Relaxed structures from a DFT study of interstitial V at the 90° Shockley partial in Si (Fd-3m)

They can include metastable forms and reference structures, such as a clean host or a free molecule. Learned potentials proposed many of the starting structures, and made any amorphous part.

The defect in the dipole's cell (Si576V, charge -1, net moment 1.9 μB), relaxed in r2SCAN:
577
Lattice="18.8433 -18.9121 -0.0004 21.0148 18.9121 -0.0003 0 0 15.3992" pbc="T T T"
Si 16.446 -12.996 0.039
Si 23.08 -12.987 0.042
Si 18.662 -12.204 0.035
Si 25.252 -12.151 0.036
Si 11.924 -9.85 0.026
Si 7.478 -6.653 0.047
Si 9.707 -5.788 0.043
Si 30.702 5.838 0.023
Si 32.946 6.662 0.039
Si 26.253 9.066 0.001
Si 28.492 9.86 0.027
Si 15.178 12.152 0.027
Si 21.757 12.212 0.033
Si 17.347 12.994 0.033
Si 23.971 13.003 0.044
Si 21.003 -16.15 0.095
Si 16.543 -15.355 0.077
Si 9.7 -3.371 0.065
Si 31.838 -3.067 0.079
Si 5.071 -2.745 0.103
Si 35.346 2.74 0.092
Si 8.647 2.9 0.127
Si 30.67 3.436 0.051
Si 4.336 3.572 0.097
Si 17.252 15.346 0.081
Si 23.874 15.362 0.085
Si 19.426 16.159 0.088
Si 37.952 -0.396 0.166
Si 2.481 0.405 0.182
Si 35.694 0.391 0.223
Si 4.739 -0.389 0.254
Si 31.42 -0.847 0.481
Si 9.094 0.621 0.529
Si 11.364 0.626 1.424
Si 29.059 -0.481 1.624
Si 15.746 -0.402 1.693
Si 24.631 0.421 1.748
Si 13.151 -3.478 1.822
Si 19.896 -3.546 1.832
Si 26.462 -3.548 1.826
Si 28.673 -2.809 1.798
Si 15.449 -2.746 1.82
Si 22.13 -2.733 1.827
Si 22.385 -0.383 1.779
Si 18.005 0.389 1.76
Si 18.289 2.736 1.819
Si 24.942 2.765 1.848
Si 11.777 2.909 1.783
Si 13.993 3.592 1.803
Si 20.52 3.55 1.835
Si 14.054 5.931 1.843
Si 15.283 -9.851 1.924
Si 21.945 -9.837 1.917
Si 28.517 -9.793 1.867
Si 17.515 -9.062 1.914
Si 24.142 -9.023 1.909
Si 30.734 -6.782 1.864
Si 17.553 -6.699 1.875
Si 24.168 -6.676 1.872
Si 13.084 -5.858 1.876
Si 19.785 -5.904 1.869
Si 26.376 -5.895 1.853
Si 27.221 3.532 1.9
Si 20.632 5.908 1.87
Si 27.314 5.897 1.905
Si 16.263 6.692 1.865
Si 22.862 6.706 1.882
Si 9.684 6.802 1.86
Si 16.286 9.034 1.903
Si 22.9 9.068 1.917
Si 11.902 9.812 1.865
Si 18.48 9.848 1.914
Si 25.13 9.856 1.93
Si 17.686 -16.145 2.011
Si 19.884 -15.348 2.01
Si 13.07 -13.04 1.971
Si 19.781 -12.992 1.965
Si 15.301 -12.225 1.958
Si 21.98 -12.193 1.96
Si 10.811 -9.026 1.954
Si 10.828 -6.622 1.956
Si 32.928 -6.018 1.968
Si 6.322 -5.883 1.977
Si 32.889 -3.695 2.045
Si 6.251 -3.511 2.014
Si 35 -2.768 2.016
Si 8.472 -2.647 2.026
Si 31.903 2.613 1.984
Si 5.437 2.772 2.032
Si 34.143 3.493 1.99
Si 7.566 3.665 2.039
Si 7.505 5.997 1.967
Si 29.579 6.631 1.96
Si 29.608 9.036 1.952
Si 18.445 12.203 1.954
Si 25.11 12.225 1.963
Si 20.642 13.002 1.964
Si 20.54 15.357 2.006
Si 22.735 16.154 2.017
Si 1.411 -0.398 2.1
Si 39.015 0.407 2.09
Si 34.616 -0.421 2.159
Si 5.81 0.425 2.201
Si 32.302 0.259 2.316
Si 8.089 -0.309 2.387
Si 12.379 -0.307 3.42
Si 27.943 0.342 3.532
Si 14.673 0.401 3.594
Si 29.638 -3.736 3.735
Si 25.413 -2.733 3.74
Si 12.029 -2.649 3.739
Si 19.075 -0.405 3.696
Si 25.685 -0.384 3.66
Si 21.319 0.412 3.711
Si 15.001 2.745 3.721
Si 17.224 3.529 3.747
Si 10.773 3.758 3.734
Si 18.631 -9.845 3.844
Si 25.222 -9.818 3.838
Si 14.162 -9.054 3.845
Si 20.846 -9.049 3.837
Si 27.418 -9.043 3.794
Si 14.195 -6.674 3.806
Si 20.877 -6.691 3.799
Si 27.42 -6.722 3.779
Si 29.637 -6.042 3.776
Si 16.447 -5.907 3.795
Si 23.09 -5.883 3.793
Si 16.551 -3.545 3.752
Si 23.194 -3.528 3.757
Si 18.81 -2.755 3.754
Si 28.357 2.67 3.786
Si 21.596 2.762 3.763
Si 23.848 3.56 3.775
Si 17.329 5.883 3.784
Si 23.963 5.92 3.806
Si 10.778 6.064 3.773
Si 12.998 6.738 3.772
Si 19.541 6.695 3.798
Si 26.21 6.703 3.831
Si 13 9.059 3.792
Si 19.575 9.053 3.834
Si 15.204 9.814 3.835
Si 21.788 9.852 3.846
Si 21.004 -16.15 3.943
Si 16.536 -15.355 3.924
Si 16.445 -12.995 3.888
Si 23.08 -12.988 3.891
Si 18.662 -12.205 3.884
Si 25.252 -12.153 3.885
Si 11.924 -9.856 3.876
Si 7.478 -6.653 3.896
Si 9.707 -5.787 3.893
Si 9.701 -3.371 3.915
Si 35.335 2.745 3.934
Si 30.696 3.361 3.893
Si 4.337 3.572 3.946
Si 30.709 5.783 3.884
Si 32.937 6.655 3.891
Si 26.25 9.076 3.858
Si 28.493 9.861 3.879
Si 15.18 12.143 3.885
Si 21.759 12.211 3.882
Si 17.346 12.995 3.884
Si 23.973 13.003 3.893
Si 17.251 15.348 3.935
Si 23.877 15.362 3.933
Si 19.425 16.158 3.938
Si 31.772 -2.893 3.95
Si 5.073 -2.745 3.951
Si 37.94 -0.397 4.017
Si 2.489 0.406 4.027
Si 8.645 2.899 3.977
Si 4.744 -0.389 4.101
Si 35.674 0.39 4.071
Si 31.285 -0.616 4.312
Si 9.093 0.621 4.379
Si 29.035 -0.599 5.33
Si 11.362 0.626 5.273
Si 15.747 -0.402 5.547
Si 28.644 -2.89 5.647
Si 22.389 -0.381 5.637
Si 18.007 0.388 5.617
Si 24.634 0.419 5.6
Si 11.776 2.909 5.633
Si 28.517 -9.792 5.717
Si 30.733 -6.781 5.711
Si 17.555 -6.695 5.726
Si 24.16 -6.687 5.722
Si 13.084 -5.858 5.726
Si 19.786 -5.901 5.72
Si 26.366 -5.915 5.701
Si 26.428 -3.576 5.67
Si 13.152 -3.478 5.673
Si 19.897 -3.543 5.685
Si 15.451 -2.746 5.672
Si 22.13 -2.732 5.681
Si 18.286 2.736 5.672
Si 24.954 2.761 5.691
Si 20.515 3.55 5.691
Si 27.249 3.504 5.708
Si 13.992 3.593 5.654
Si 14.052 5.932 5.694
Si 20.63 5.908 5.722
Si 27.326 5.878 5.744
Si 16.264 6.685 5.713
Si 22.86 6.707 5.735
Si 9.684 6.802 5.71
Si 16.29 9.025 5.75
Si 11.902 9.813 5.715
Si 13.082 -13.024 5.82
Si 19.781 -12.992 5.814
Si 15.309 -12.214 5.809
Si 21.979 -12.195 5.81
Si 15.288 -9.843 5.774
Si 21.942 -9.841 5.767
Si 17.519 -9.058 5.765
Si 10.811 -9.027 5.802
Si 24.138 -9.031 5.759
Si 10.828 -6.623 5.806
Si 32.919 -5.99 5.801
Si 6.322 -5.882 5.827
Si 31.944 2.647 5.846
Si 7.505 5.997 5.817
Si 29.588 6.627 5.799
Si 29.609 9.032 5.801
Si 22.899 9.069 5.769
Si 18.481 9.846 5.762
Si 25.127 9.862 5.784
Si 18.449 12.2 5.801
Si 25.108 12.229 5.816
Si 20.645 13.001 5.811
Si 17.686 -16.144 5.857
Si 19.884 -15.348 5.858
Si 32.861 -3.658 5.857
Si 6.25 -3.509 5.864
Si 34.99 -2.764 5.865
Si 8.471 -2.646 5.876
Si 1.419 -0.397 5.941
Si 39.028 0.41 5.926
Si 5.435 2.772 5.883
Si 34.166 3.515 5.85
Si 7.564 3.665 5.889
Si 20.546 15.356 5.852
Si 22.74 16.154 5.864
Si 34.612 -0.418 6.02
Si 5.808 0.425 6.052
Si 8.088 -0.308 6.238
Si 32.32 0.303 6.162
Si 12.376 -0.307 7.27
Si 28.046 0.316 7.341
Si 14.669 0.401 7.444
Si 25.749 -0.385 7.481
Si 27.419 -9.042 7.645
Si 27.421 -6.721 7.631
Si 29.641 -6.045 7.628
Si 16.45 -5.905 7.646
Si 23.096 -5.879 7.643
Si 29.648 -3.74 7.596
Si 16.553 -3.544 7.604
Si 23.202 -3.523 7.609
Si 18.813 -2.754 7.608
Si 25.425 -2.729 7.591
Si 12.028 -2.649 7.589
Si 19.083 -0.404 7.553
Si 21.334 0.411 7.571
Si 14.997 2.745 7.571
Si 28.384 2.664 7.611
Si 21.605 2.761 7.612
Si 17.221 3.529 7.598
Si 23.859 3.557 7.62
Si 10.773 3.759 7.584
Si 17.328 5.883 7.636
Si 10.777 6.065 7.624
Si 12.996 6.743 7.624
Si 19.539 6.697 7.649
Si 12.998 9.065 7.644
Si 16.452 -12.99 7.739
Si 23.079 -12.988 7.742
Si 18.667 -12.201 7.734
Si 25.252 -12.153 7.736
Si 11.927 -9.851 7.726
Si 18.635 -9.841 7.695
Si 25.222 -9.818 7.689
Si 14.165 -9.051 7.695
Si 20.849 -9.045 7.688
Si 7.478 -6.652 7.745
Si 14.197 -6.671 7.656
Si 20.882 -6.687 7.65
Si 9.707 -5.788 7.742
Si 30.718 3.381 7.739
Si 30.713 5.796 7.732
Si 23.967 5.918 7.655
Si 26.217 6.693 7.67
Si 32.943 6.663 7.74
Si 19.574 9.055 7.684
Si 26.253 9.069 7.702
Si 15.205 9.813 7.672
Si 21.787 9.854 7.697
Si 28.493 9.862 7.725
Si 15.181 12.142 7.707
Si 21.758 12.213 7.733
Si 17.349 12.992 7.728
Si 23.971 13.006 7.745
Si 20.999 -16.15 7.794
Si 16.55 -15.349 7.777
Si 9.7 -3.371 7.765
Si 31.786 -2.9 7.794
Si 5.072 -2.744 7.802
Si 35.356 2.754 7.785
Si 8.645 2.901 7.827
Si 4.333 3.571 7.797
Si 17.259 15.344 7.771
Si 23.876 15.364 7.785
Si 19.432 16.158 7.78
Si 37.969 -0.394 7.852
Si 2.482 0.406 7.879
Si 35.724 0.402 7.896
Si 4.74 -0.388 7.952
Si 31.328 -0.619 8.148
Si 9.091 0.622 8.229
Si 11.361 0.626 9.123
Si 29.09 -0.587 9.201
Si 15.743 -0.401 9.395
Si 24.709 0.409 9.447
Si 26.446 -3.564 9.523
Si 13.15 -3.478 9.523
Si 19.906 -3.54 9.537
Si 28.665 -2.875 9.504
Si 15.448 -2.746 9.521
Si 22.144 -2.729 9.535
Si 22.436 -0.381 9.484
Si 18.001 0.39 9.465
Si 18.286 2.737 9.521
Si 24.97 2.758 9.534
Si 11.775 2.909 9.483
Si 27.261 3.499 9.539
Si 13.991 3.593 9.504
Si 20.517 3.551 9.536
Si 14.052 5.933 9.543
Si 15.291 -9.84 9.624
Si 21.945 -9.838 9.618
Si 28.517 -9.791 9.568
Si 17.523 -9.055 9.616
Si 24.141 -9.027 9.61
Si 30.733 -6.77 9.57
Si 17.559 -6.693 9.577
Si 24.166 -6.681 9.573
Si 32.934 -6.022 9.632
Si 13.084 -5.857 9.577
Si 19.792 -5.898 9.572
Si 26.373 -5.906 9.553
Si 20.631 5.909 9.57
Si 27.331 5.875 9.585
Si 29.588 6.638 9.643
Si 16.262 6.691 9.562
Si 22.861 6.708 9.581
Si 9.684 6.804 9.561
Si 16.287 9.032 9.596
Si 29.608 9.039 9.649
Si 22.899 9.069 9.617
Si 11.899 9.822 9.57
Si 18.48 9.849 9.612
Si 25.129 9.856 9.631
Si 17.683 -16.144 9.714
Si 19.882 -15.348 9.713
Si 13.088 -13.019 9.669
Si 19.782 -12.992 9.666
Si 15.314 -12.211 9.659
Si 21.98 -12.194 9.661
Si 10.812 -9.026 9.652
Si 10.828 -6.622 9.656
Si 6.321 -5.882 9.676
Si 32.899 -3.704 9.67
Si 6.25 -3.51 9.714
Si 35.009 -2.772 9.7
Si 8.47 -2.646 9.725
Si 31.959 2.652 9.684
Si 5.435 2.773 9.732
Si 34.174 3.522 9.698
Si 7.564 3.666 9.739
Si 7.505 5.998 9.668
Si 18.446 12.203 9.651
Si 25.109 12.226 9.664
Si 20.643 13.003 9.662
Si 20.542 15.359 9.702
Si 22.737 16.156 9.715
Si 1.414 -0.396 9.797
Si 34.679 -0.418 9.831
Si 39.021 0.41 9.783
Si 32.428 0.318 9.927
Si 5.806 0.425 9.902
Si 8.087 -0.309 10.088
Si 12.376 -0.307 11.12
Si 28.14 0.325 11.259
Si 14.669 0.402 11.294
Si 25.448 -2.718 11.449
Si 12.027 -2.649 11.439
Si 19.084 -0.404 11.392
Si 25.815 -0.38 11.353
Si 21.335 0.411 11.4
Si 14.999 2.745 11.42
Si 17.222 3.533 11.448
Si 10.772 3.759 11.434
Si 18.635 -9.842 11.546
Si 25.225 -9.814 11.54
Si 14.164 -9.052 11.545
Si 20.851 -9.043 11.538
Si 27.422 -9.035 11.496
Si 14.197 -6.672 11.506
Si 20.887 -6.685 11.501
Si 27.428 -6.713 11.482
Si 29.639 -6.013 11.487
Si 16.449 -5.905 11.495
Si 23.103 -5.873 11.495
Si 29.663 -3.698 11.465
Si 16.552 -3.544 11.452
Si 23.22 -3.517 11.462
Si 18.811 -2.753 11.454
Si 28.381 2.676 11.451
Si 21.606 2.761 11.456
Si 23.861 3.556 11.459
Si 17.327 5.888 11.485
Si 23.967 5.917 11.5
Si 10.777 6.064 11.473
Si 12.997 6.741 11.473
Si 19.54 6.697 11.498
Si 26.218 6.686 11.513
Si 12.999 9.063 11.493
Si 19.574 9.055 11.534
Si 15.206 9.813 11.525
Si 21.787 9.854 11.546
Si 21.004 -16.149 11.644
Si 16.535 -15.354 11.635
Si 16.449 -12.994 11.59
Si 23.081 -12.986 11.592
Si 18.665 -12.203 11.585
Si 25.253 -12.149 11.587
Si 11.928 -9.853 11.576
Si 7.477 -6.652 11.596
Si 9.707 -5.787 11.593
Si 9.699 -3.371 11.615
Si 31.841 -2.953 11.591
Si 35.333 2.745 11.644
Si 30.702 3.389 11.563
Si 4.337 3.573 11.647
Si 30.713 5.802 11.571
Si 32.943 6.66 11.588
Si 26.253 9.064 11.551
Si 28.491 9.863 11.574
Si 15.182 12.141 11.56
Si 21.757 12.213 11.583
Si 17.348 12.995 11.581
Si 23.971 13.004 11.594
Si 17.256 15.349 11.625
Si 23.875 15.363 11.634
Si 19.429 16.16 11.634
Si 5.071 -2.745 11.652
Si 37.955 -0.394 11.715
Si 2.484 0.406 11.731
Si 8.645 2.9 11.677
Si 31.453 -0.674 11.82
Si 4.741 -0.389 11.803
Si 35.699 0.394 11.763
Si 9.091 0.621 12.079
Si 11.361 0.626 12.973
Si 29.381 -0.44 13.105
Si 15.747 -0.401 13.242
Si 22.407 -0.381 13.321
Si 18.006 0.39 13.309
Si 24.665 0.417 13.26
Si 11.776 2.909 13.332
Si 28.518 -9.792 13.417
Si 30.731 -6.774 13.415
Si 17.554 -6.698 13.425
Si 24.186 -6.66 13.423
Si 13.084 -5.857 13.426
Si 19.787 -5.902 13.419
Si 26.398 -5.87 13.403
Si 13.151 -3.478 13.372
Si 19.9 -3.544 13.383
Si 26.513 -3.516 13.372
Si 15.449 -2.745 13.37
Si 22.135 -2.73 13.376
Si 28.732 -2.735 13.37
Si 18.289 2.738 13.369
Si 24.955 2.76 13.38
Si 27.246 3.492 13.381
Si 13.992 3.593 13.353
Si 20.521 3.55 13.384
Si 14.053 5.932 13.392
Si 20.632 5.909 13.419
Si 27.323 5.87 13.437
Si 16.262 6.693 13.415
Si 22.862 6.706 13.43
Si 9.684 6.803 13.411
Si 11.9 9.819 13.417
Si 13.07 -13.044 13.52
Si 19.784 -12.989 13.516
Si 15.302 -12.227 13.508
Si 21.983 -12.188 13.511
Si 15.283 -9.852 13.474
Si 21.952 -9.83 13.468
Si 17.516 -9.062 13.465
Si 10.811 -9.026 13.501
Si 24.15 -9.012 13.459
Si 10.827 -6.622 13.505
Si 32.933 -6.025 13.491
Si 6.321 -5.883 13.527
Si 32.907 -3.706 13.51
Si 31.893 2.612 13.495
Si 7.505 5.997 13.517
Si 29.578 6.636 13.479
Si 16.286 9.036 13.451
Si 29.606 9.039 13.499
Si 22.899 9.068 13.466
Si 18.48 9.849 13.463
Si 25.129 9.855 13.479
Si 18.446 12.202 13.501
Si 25.109 12.225 13.513
Si 20.642 13.002 13.513
Si 17.689 -16.143 13.561
Si 19.887 -15.346 13.56
Si 6.249 -3.51 13.565
Si 35.009 -2.76 13.561
Si 8.47 -2.647 13.576
Si 1.414 -0.398 13.648
Si 39.021 0.41 13.637
Si 5.436 2.772 13.583
Si 34.136 3.485 13.571
Si 7.565 3.665 13.589
Si 20.54 15.358 13.554
Si 22.735 16.154 13.566
Si 34.632 -0.41 13.716
Si 32.338 0.261 13.722
Si 5.807 0.425 13.753
Si 8.087 -0.309 13.938
Si 12.379 -0.307 14.969
Si 14.671 0.401 15.142
V 30.235 0.946 15.091
Si 19.08 -0.405 15.241
Si 25.664 -0.401 15.193
Si 21.328 0.412 15.249
Si 27.887 0.363 15.205
Si 27.419 -9.041 15.345
Si 20.881 -6.69 15.348
Si 27.421 -6.719 15.331
Si 29.634 -6.035 15.332
Si 16.447 -5.907 15.344
Si 23.095 -5.881 15.341
Si 29.638 -3.723 15.297
Si 16.551 -3.545 15.301
Si 23.2 -3.528 15.304
Si 18.809 -2.754 15.302
Si 25.429 -2.749 15.288
Si 12.028 -2.648 15.288
Si 15 2.745 15.269
Si 21.606 2.761 15.306
Si 17.224 3.531 15.296
Si 23.86 3.558 15.314
Si 10.774 3.759 15.283
Si 17.328 5.887 15.335
Si 10.779 6.064 15.323
Si 12.998 6.74 15.322
Si 19.541 6.697 15.348
Si 13 9.062 15.341
Si 18.632 -9.845 15.394
Si 25.223 -9.816 15.388
Si 14.162 -9.053 15.394
Si 20.848 -9.047 15.387
Si 14.196 -6.673 15.355
Si 28.288 2.737 15.367
Si 23.966 5.918 15.352
Si 26.216 6.689 15.367
Si 19.574 9.055 15.384
Si 15.204 9.82 15.382
Si 21.788 9.853 15.395
